First-principles data

[PBEsol] Y2ScAlO6 (space group I4/m, tetragonal): theoretical smallest direct gap = 3.362 eV